Relaxed structures from a DFT study of C on As's site at the As core of the 90° Shockley partial in AlAs (F-43m)

They can include metastable forms and reference structures, such as a clean host or a free molecule. Learned potentials proposed many of the starting structures, and made any amorphous part.

The defect in the dipole's cell (Al288As287C, charge -3), relaxed in r2SCAN:
576
Lattice="19.6482 -19.728 0.0167 22.0094 19.728 -0.0284 0 0 16.0645" pbc="T T T"
Al 22.724 -16.019 0.015
As 22.63 -13.557 0.011
Al 18.001 -12.736 0.011
As 10.989 -10.269 0.017
As 17.982 -10.268 0.01
As 24.9 -10.241 0.007
Al 20.308 -9.444 0.011
As 20.356 -6.982 0.015
As 27.238 -6.983 0.005
Al 22.684 -6.15 0.013
Al 29.559 -6.179 0.01
Al 8.61 -6.125 0.018
Al 15.723 -6.145 0.008
As 8.517 -3.666 0.021
As 15.862 -3.687 0.008
As 22.853 -3.691 0.005
Al 3.804 -2.861 0.009
Al 18.231 -2.869 0.02
As 18.595 -0.425 0.016
Al 1.087 0.416 0.015
Al 7.929 0.411 0.043
Al 20.926 0.416 0.02
As 21.2 2.873 0.014
As 14.398 3.024 -0.008
Al 30.637 3.622 0.049
Al 23.538 3.7 0.018
Al 16.685 3.76 0.011
As 30.648 6.114 0.011
As 16.75 6.201 0.012
As 23.638 6.165 0.011
Al 19.047 7.005 0.008
Al 25.974 6.972 0.016
Al 32.986 6.961 -0.006
As 26.001 9.444 0.004
As 19.062 9.456 0.005
Al 14.451 10.207 0.006
Al 21.362 10.285 -0.002
Al 28.327 10.273 0.008
As 14.433 12.634 0.022
As 21.316 12.744 -0.013
As 28.298 12.743 -0.008
Al 23.623 13.567 -0.014
Al 31.905 -3.067 0.13
As 3.431 -0.413 0.072
Al 13.972 0.624 0.263
As 32.473 -0.652 0.537
Al 11.648 0.617 1.368
As 34.771 -0.634 1.682
As 12.263 -3.573 1.865
As 10.963 2.943 1.926
As 16.96 -16.853 2.009
Al 19.27 -16.021 2.018
As 19.168 -13.559 2.018
As 26.061 -13.516 1.997
Al 14.469 -12.771 2.017
Al 21.48 -12.732 2.018
As 14.478 -10.282 2.014
As 21.456 -10.272 2.018
As 28.33 -10.261 2.006
Al 30.639 -9.485 2.017
Al 9.829 -9.408 2.032
Al 16.815 -9.448 2.021
Al 23.766 -9.433 2.02
As 30.623 -7.058 2.03
As 16.867 -6.975 2.027
As 23.809 -6.979 2.022
As 9.842 -6.909 2.023
Al 19.212 -6.156 2.025
Al 26.127 -6.16 2.017
Al 12.194 -6.06 1.957
As 5.024 -3.669 2.025
As 19.37 -3.694 2.03
As 26.244 -3.706 2.025
Al 35.121 -3.06 1.972
Al 21.729 -2.862 2.02
Al 28.57 -2.915 2.003
Al 14.711 -2.812 1.997
As 28.868 -0.458 2.016
As 22.071 -0.411 2.021
Al 17.549 0.409 2.048
Al 24.453 0.402 2.003
Al 39.285 0.414 1.982
As 4.222 2.874 2.001
As 17.767 2.87 2.018
As 24.71 2.864 2.012
Al 27.09 3.633 2.025
Al 34.167 3.561 1.998
Al 20.074 3.703 2.024
Al 6.484 3.765 1.967
Al 13.227 3.816 1.975
As 27.15 6.121 2.013
As 34.147 6.073 1.991
As 20.177 6.164 2.017
As 13.283 6.253 2.003
Al 29.493 6.942 2.039
Al 8.709 7.031 1.965
Al 15.597 6.996 2.017
Al 22.491 6.994 2.018
As 15.602 9.434 2.025
As 29.516 9.438 2.014
As 22.519 9.459 2.009
Al 17.895 10.263 2.01
Al 24.839 10.282 2.01
As 17.852 12.715 2.002
As 24.806 12.751 1.999
Al 20.139 13.554 1.993
Al 27.127 13.592 2.002
As 20.009 16.01 1.971
Al 22.297 16.849 1.975
As 21.972 19.305 1.984
Al 32.939 -6.352 2.067
As 32.9 -3.956 2.139
Al 7.351 -2.788 2.061
As 15.269 -0.413 2.074
Al 4.636 0.427 2.057
As 31.75 2.792 2.081
As 7.02 -0.338 2.182
Al 31.156 0.375 2.291
As 11.791 -0.382 3.683
Al 11.202 -2.756 3.932
As 38.065 -0.42 3.923
Al 35.579 0.326 3.879
As 20.436 -16.85 4.022
Al 22.736 -16.017 4.028
As 15.661 -13.592 4.02
As 22.631 -13.558 4.025
Al 17.987 -12.752 4.024
Al 24.93 -12.72 4.021
As 10.992 -10.286 4.032
As 17.979 -10.284 4.024
As 24.899 -10.267 4.026
Al 20.304 -9.453 4.026
Al 13.315 -9.408 4.014
Al 27.204 -9.446 4.02
As 20.36 -6.991 4.028
As 27.218 -7.005 4.033
As 13.342 -6.912 3.996
Al 22.685 -6.151 4.032
Al 29.525 -6.207 4.043
Al 15.704 -6.122 4.032
Al 8.682 -6.01 4.033
As 36.25 -3.76 4.031
As 15.819 -3.654 4.044
As 22.837 -3.695 4.034
As 8.712 -3.491 4.039
Al 3.777 -2.872 4.021
Al 18.215 -2.856 4.035
As 3.435 -0.419 4.017
As 25.524 -0.419 4.043
Al 1.108 0.419 3.998
Al 14.087 0.404 4.046
Al 20.934 0.411 4.043
As 35.406 2.805 3.988
As 14.315 2.88 3.972
As 21.216 2.869 4.024
As 7.56 3.02 4.001
Al 16.619 3.691 4.015
Al 23.556 3.693 4.024
Al 37.743 3.659 3.98
Al 9.86 3.799 3.956
As 16.715 6.149 4.024
As 9.852 6.242 3.966
As 23.654 6.164 4.018
Al 32.987 6.94 4.012
Al 12.149 7.037 4.013
Al 19.02 6.976 4.02
Al 25.991 6.975 4.02
As 19.044 9.433 4.015
As 12.14 9.469 4.021
As 26.025 9.458 4.011
Al 14.457 10.219 4.044
Al 21.347 10.27 4.014
Al 28.355 10.309 4.016
As 21.304 12.731 4.002
As 28.359 12.802 4.003
Al 16.7 13.518 4.018
Al 23.61 13.558 4.001
As 23.481 16.017 3.987
Al 18.845 16.866 3.974
As 29.551 -3.777 4.07
Al 31.833 -2.965 4.119
Al 25.173 -2.862 4.052
As 32.29 -0.622 4.099
As 18.585 -0.411 4.091
As 28.228 2.812 4.061
Al 30.624 3.584 4.122
As 30.651 6.087 4.065
As 14.436 12.645 4.072
Al 27.914 0.333 4.156
Al 8.043 0.621 4.276
Al 10.364 0.613 5.388
Al 39.269 0.403 5.926
As 10.974 2.948 5.943
As 16.941 -16.861 6.018
Al 19.258 -16.031 6.027
As 19.162 -13.566 6.032
As 26.062 -13.514 6.043
Al 14.488 -12.749 6.026
Al 21.476 -12.737 6.034
As 14.485 -10.268 6.018
As 21.452 -10.276 6.035
As 28.338 -10.258 6.028
Al 30.644 -9.463 6.048
Al 9.827 -9.413 6.037
Al 16.821 -9.447 6.03
Al 23.762 -9.434 6.032
As 16.873 -6.981 6.027
As 23.806 -6.98 6.041
As 9.84 -6.914 6.036
Al 19.214 -6.162 6.034
Al 12.189 -6.063 6.023
As 5.002 -3.701 6.019
As 19.367 -3.705 6.036
As 12.252 -3.572 6.025
Al 21.721 -2.872 6.048
Al 35.105 -2.911 6.041
Al 7.316 -2.806 6.029
As 34.844 -0.462 6.034
As 22.044 -0.422 6.042
Al 24.378 0.41 6.034
As 4.214 2.88 6.025
As 17.743 2.864 6.026
As 24.688 2.87 6.039
Al 34.222 3.62 6.034
Al 13.26 3.748 5.991
Al 20.064 3.688 6.024
Al 6.485 3.767 6.034
As 27.136 6.143 6.039
As 34.178 6.113 6.019
As 13.278 6.202 6.016
As 20.171 6.154 6.025
Al 8.714 7.029 5.987
Al 15.587 6.979 6.034
Al 22.488 6.982 6.023
As 22.516 9.448 6.017
As 29.51 9.449 6.029
Al 17.897 10.248 6.025
Al 24.835 10.269 6.016
As 17.861 12.697 6.017
As 24.797 12.735 6.005
Al 20.141 13.559 6.008
Al 27.116 13.569 6.005
As 20.012 16.019 5.989
Al 22.302 16.857 5.995
As 21.992 19.317 5.975
As 30.634 -7.033 6.057
Al 32.934 -6.261 6.091
Al 26.126 -6.158 6.051
As 32.887 -3.836 6.144
As 26.251 -3.712 6.066
Al 14.671 -2.791 6.067
Al 28.555 -2.829 6.123
As 29.144 -0.472 6.103
As 6.747 -0.406 6.106
Al 4.472 0.417 6.061
Al 17.38 0.416 6.081
As 31.893 2.749 6.135
Al 27.059 3.662 6.057
Al 29.48 6.958 6.053
As 15.6 9.421 6.051
As 14.989 -0.343 6.192
Al 32.395 0.29 6.299
As 10.22 -0.4 7.686
Al 10.838 -2.782 7.939
Al 35.989 0.395 7.941
As 20.428 -16.853 8.036
Al 22.725 -16.019 8.044
As 15.676 -13.558 8.039
As 22.631 -13.557 8.042
Al 18.001 -12.734 8.042
Al 24.921 -12.687 8.037
As 10.983 -10.283 8.049
As 17.98 -10.268 8.043
As 24.899 -10.242 8.041
Al 13.317 -9.439 8.029
Al 20.307 -9.445 8.045
Al 27.21 -9.427 8.036
As 13.365 -6.959 8.009
As 20.351 -6.985 8.048
Al 15.718 -6.15 8.035
Al 8.609 -6.126 8.046
As 36.246 -3.795 8.033
As 8.516 -3.667 8.049
As 15.855 -3.691 8.033
Al 3.807 -2.861 8.037
Al 18.223 -2.873 8.041
As 18.58 -0.429 8.036
As 38.292 -0.438 8
Al 27.833 0.296 7.968
Al 1.097 0.417 8.04
Al 20.905 0.417 8.029
As 35.468 2.832 8.038
As 7.626 2.888 8.015
As 21.196 2.871 8.038
As 14.399 3.023 8.022
Al 23.534 3.699 8.04
Al 37.781 3.703 8.012
Al 9.88 3.785 7.958
Al 16.687 3.757 8.038
As 9.85 6.228 7.991
As 16.752 6.198 8.041
As 23.636 6.165 8.037
Al 32.971 6.943 8.023
Al 12.149 7.029 8.026
Al 19.05 7.002 8.035
Al 25.971 6.976 8.04
As 25.999 9.447 8.031
As 12.131 9.472 8.049
As 19.064 9.453 8.033
Al 21.364 10.282 8.025
Al 28.327 10.271 8.036
As 21.318 12.742 8.015
As 28.298 12.742 8.021
Al 16.704 13.494 8.025
Al 23.625 13.566 8.015
As 23.506 16.026 8
Al 18.854 16.825 8.014
As 27.236 -6.986 8.059
Al 22.677 -6.153 8.051
Al 29.554 -6.185 8.08
As 22.836 -3.698 8.068
Al 25.185 -2.871 8.084
As 3.438 -0.413 8.103
As 25.45 -0.421 8.053
Al 7.928 0.411 8.072
As 28.203 2.786 8.063
Al 30.596 3.561 8.099
As 30.64 6.073 8.057
Al 14.445 10.236 8.056
As 14.418 12.672 8.087
As 29.561 -3.748 8.184
Al 31.88 -3.057 8.232
Al 13.974 0.622 8.29
As 32.384 -0.636 8.688
Al 11.649 0.615 9.399
As 34.702 -0.615 9.76
As 12.26 -3.575 9.895
As 16.978 -16.843 10.038
Al 19.286 -16.013 10.048
As 19.174 -13.554 10.048
As 26.066 -13.51 10.029
Al 14.465 -12.771 10.047
As 14.471 -10.283 10.045
As 28.337 -10.253 10.04
Al 12.192 -6.062 9.986
Al 35.075 -3.039 10.05
Al 14.708 -2.815 10.025
As 28.79 -0.592 10.038
Al 24.318 0.424 10.039
Al 39.347 0.43 10.006
As 4.226 2.877 10.032
As 10.964 2.941 9.958
As 17.766 2.865 10.047
Al 34.17 3.566 10.034
Al 6.487 3.77 9.999
Al 13.23 3.81 10.009
As 34.137 6.074 10.027
As 13.288 6.246 10.043
As 20.178 6.161 10.045
Al 8.714 7.04 9.999
Al 15.601 6.993 10.048
Al 22.489 6.994 10.045
As 29.513 9.438 10.044
As 22.521 9.459 10.037
Al 17.903 10.253 10.043
Al 24.839 10.286 10.037
As 17.865 12.702 10.036
As 24.809 12.753 10.027
Al 20.15 13.544 10.027
Al 27.129 13.593 10.031
As 20.037 16.001 10.011
Al 22.32 16.847 10.011
As 22.013 19.304 10.023
Al 21.486 -12.729 10.05
As 21.458 -10.272 10.051
Al 16.809 -9.45 10.051
Al 9.825 -9.408 10.06
Al 23.767 -9.434 10.055
Al 30.631 -9.433 10.078
As 16.856 -6.979 10.058
As 23.799 -6.986 10.057
As 30.594 -7 10.128
As 9.84 -6.909 10.053
Al 32.905 -6.29 10.13
Al 19.198 -6.161 10.055
Al 26.112 -6.161 10.076
As 5.029 -3.668 10.054
As 19.334 -3.699 10.064
As 26.292 -3.72 10.096
Al 21.682 -2.866 10.056
Al 7.355 -2.788 10.091
As 15.267 -0.418 10.104
As 21.975 -0.411 10.062
Al 4.643 0.43 10.087
Al 17.547 0.404 10.076
As 24.677 2.877 10.055
Al 20.072 3.699 10.052
Al 27.055 3.667 10.053
As 27.134 6.146 10.052
Al 29.484 6.942 10.064
As 15.608 9.432 10.056
As 7.024 -0.337 10.213
As 31.746 2.741 10.154
As 32.819 -3.873 10.301
Al 28.693 -3.122 10.431
Al 31.007 0.351 10.457
As 11.793 -0.383 11.715
Al 35.727 0.401 11.849
As 38.123 -0.422 11.935
As 15.673 -13.569 12.05
Al 13.312 -9.405 12.046
Al 27.228 -9.409 12.05
As 13.337 -6.912 12.028
As 36.271 -3.776 12.046
Al 11.203 -2.756 11.965
As 25.391 -0.432 12.049
Al 1.134 0.428 12.035
Al 27.717 0.376 11.97
As 14.318 2.872 12.005
As 35.449 2.851 12.014
As 7.561 3.021 12.034
Al 16.622 3.684 12.047
Al 37.784 3.692 12.007
Al 9.862 3.799 11.988
As 9.854 6.243 11.999
Al 12.149 7.042 12.046
Al 32.981 6.951 12.041
As 19.053 9.424 12.047
As 26.02 9.473 12.046
Al 21.354 10.264 12.046
Al 28.353 10.316 12.044
As 21.316 12.724 12.035
As 28.359 12.808 12.034
Al 16.704 13.498 12.045
Al 23.619 13.555 12.034
As 23.498 16.014 12.022
Al 18.863 16.85 11.999
As 20.448 -16.843 12.055
Al 22.747 -16.009 12.061
As 22.642 -13.549 12.057
Al 17.999 -12.741 12.054
Al 24.941 -12.705 12.053
As 10.988 -10.279 12.063
As 17.979 -10.277 12.055
As 24.92 -10.249 12.056
Al 20.303 -9.453 12.057
As 20.345 -6.993 12.059
As 27.273 -6.968 12.06
Al 22.666 -6.159 12.059
Al 15.699 -6.123 12.065
Al 8.683 -6.008 12.064
Al 29.5 -5.865 12.062
C 29.512 -3.886 12.079
As 15.805 -3.655 12.079
As 22.793 -3.704 12.061
As 8.713 -3.489 12.071
Al 3.791 -2.872 12.055
Al 18.195 -2.856 12.072
Al 25.126 -2.9 12.057
As 3.453 -0.417 12.053
As 18.559 -0.412 12.136
Al 14.091 0.398 12.08
Al 20.898 0.419 12.097
As 28.205 2.822 12.078
As 21.201 2.875 12.064
Al 30.616 3.6 12.147
Al 23.534 3.709 12.059
As 16.721 6.141 12.052
As 30.642 6.097 12.096
As 23.645 6.177 12.055
Al 19.025 6.968 12.052
Al 25.979 6.996 12.054
As 12.141 9.474 12.054
Al 14.459 10.219 12.069
As 14.435 12.644 12.096
Al 31.349 -3.214 12.226
Al 8.043 0.622 12.309
As 31.15 -0.711 12.754
Al 10.364 0.612 13.421
Al 28.634 -3.193 13.711
As 28.883 -0.702 13.822
As 34.831 -0.486 13.883
As 16.954 -16.854 14.048
As 30.597 -6.978 14.019
Al 26.101 -6.193 14.047
As 26.255 -3.757 14.034
Al 35.055 -2.955 14.001
Al 39.292 0.415 13.959
As 10.974 2.946 13.975
Al 13.261 3.742 14.021
As 34.19 6.148 14.045
As 13.281 6.194 14.04
Al 8.716 7.035 14.017
As 17.873 12.686 14.04
As 24.799 12.737 14.044
Al 20.15 13.552 14.036
Al 27.118 13.57 14.04
As 20.031 16.015 14.012
Al 22.317 16.857 14.024
As 22.005 19.317 14.001
Al 19.271 -16.026 14.06
As 19.165 -13.563 14.064
As 26.064 -13.51 14.075
Al 14.503 -12.732 14.06
Al 21.479 -12.738 14.066
As 14.49 -10.256 14.051
As 21.45 -10.279 14.066
As 28.339 -10.252 14.056
Al 9.827 -9.406 14.07
Al 16.825 -9.441 14.063
Al 23.76 -9.444 14.059
Al 30.629 -9.416 14.052
As 16.872 -6.977 14.061
As 23.786 -6.997 14.066
As 9.84 -6.909 14.07
Al 32.917 -6.288 14.115
Al 19.211 -6.159 14.069
Al 12.19 -6.061 14.058
As 32.83 -3.863 14.091
As 5.006 -3.7 14.056
As 19.353 -3.702 14.07
As 12.251 -3.571 14.061
Al 21.701 -2.868 14.076
Al 7.319 -2.806 14.064
Al 14.669 -2.791 14.107
As 6.75 -0.405 14.141
As 22.036 -0.418 14.086
Al 4.476 0.42 14.1
Al 17.377 0.417 14.131
Al 24.364 0.427 14.071
As 31.936 2.799 14.149
As 4.216 2.883 14.061
As 17.741 2.865 14.066
As 24.677 2.883 14.07
Al 20.06 3.691 14.068
Al 27.04 3.683 14.064
Al 34.26 3.671 14.057
Al 6.487 3.77 14.067
As 20.17 6.155 14.065
As 27.131 6.158 14.066
Al 15.592 6.968 14.06
Al 22.485 6.986 14.063
Al 29.473 6.979 14.079
As 15.609 9.407 14.068
As 22.516 9.45 14.057
As 29.508 9.464 14.059
Al 17.903 10.238 14.053
Al 24.835 10.273 14.055
As 14.987 -0.343 14.232
Al 32.584 0.388 14.377
As 10.221 -0.4 15.72
Al 35.943 0.376 15.87
As 13.37 -6.953 16.045
As 36.242 -3.798 15.996
As 29.572 -3.728 15.988
Al 25.208 -2.874 16.049
Al 10.838 -2.781 15.975
As 25.575 -0.422 16.015
As 38.26 -0.437 15.995
Al 27.977 0.358 15.984
As 28.25 2.824 16.035
As 35.464 2.821 16.049
As 7.625 2.888 16.047
Al 37.781 3.695 16.042
Al 9.879 3.784 15.989
As 9.848 6.227 16.02
Al 12.146 7.026 16.041
As 12.129 9.469 16.04
Al 16.705 13.488 16.036
As 23.503 16.028 16.037
Al 18.848 16.825 16.013
As 20.425 -16.853 16.074
As 15.676 -13.563 16.071
Al 24.92 -12.687 16.07
Al 13.324 -9.43 16.065
Al 27.211 -9.427 16.064
